First-principles data

Vanadium (V, which isn't a vacancy) on Ti's site in rutile TiO2 (space group P42/mnm) was studied in hybrid DFT (HSE06), where its d_min(V–O), q = +1 equals 1.71 angstrom, its magnitude of the V displacement from its lattice site for defect charge +1 equals 0.28 angstrom, its d_min(V–O), q = 0 equals 1.72 angstrom, its magnitude of the V displacement from its lattice site for defect charge 0 equals 0.18 angstrom, its d_min(V–O), q = -1 equals 2.00 angstrom and its magnitude of the V displacement from its lattice site for defect charge -1 equals 0.00 angstrom.

Vanadium (V, which isn't a vacancy) on Al's site in alpha-Al2O3 (space group R-3c) was studied in hybrid DFT (HSE06), where its d_min(V–O), q = +2 equals 1.75 angstrom, its magnitude of the V displacement from its lattice site for defect charge +2 equals 0.02 angstrom, its d_min(V–O), q = +1 equals 1.79 angstrom, its magnitude of the V displacement from its lattice site for defect charge +1 equals 0.04 angstrom, its d_min(V–O), q = 0 equals 1.93 angstrom and its magnitude of the V displacement from its lattice site for defect charge 0 equals 0.01 angstrom.

Within DFT (r2SCAN), a vanadium-on-Ga substitution in GaInZnO4 (space group R3m) is found to have a d_min(V–O), q = +2 of 1.78 angstrom, a magnitude of the V displacement from its lattice site for defect charge +2 of 0.03 angstrom, a d_min(V–O), q = +1 of 1.79 angstrom, a magnitude of the V displacement from its lattice site for defect charge +1 of 0.06 angstrom, a d_min(V–O), q = 0 of 1.92 angstrom and a magnitude of the V displacement from its lattice site for defect charge 0 of 0.02 angstrom.

A vanadium-on-Y substitution in cubic Y2O3 (space group Ia-3) (on the 24d site with 6 O neighbours at a mean 2.28 Å) was studied in DD-RSH-CAM, where its d_min(V–O), q = -1 equals 2.25 angstrom, its magnitude of the V displacement from its lattice site for defect charge -1 equals 0.04 angstrom, its d_min(V–O), q = -2 equals 2.11 angstrom and its magnitude of the V displacement from its lattice site for defect charge -2 equals 0.39 angstrom.